Simulation summary

## Hg7S4Se3 [R3m]
PET-MAD-S 1.6+D3(BJ) (machine-learned potential) results
formation enthalpy: -0.25 eV/atom

## HgZnSe2 [P3m1]
SevenNet-0 (machine-learned potential) results
formation enthalpy: -0.44 eV/atom

## Ga2SeS [P-6m2]
PBE+D4 results
formation enthalpy: -0.67 eV/atom

## Pb2HfTiO6 [Pmm2]
DFT-PBE results
formation enthalpy: -2.45 eV/atom